Calculated properties

antimony trisulfide, two-dimensional crystal, biaxially strained in plane by +2% by DFT (PBE) => ionization potential 6.12 eV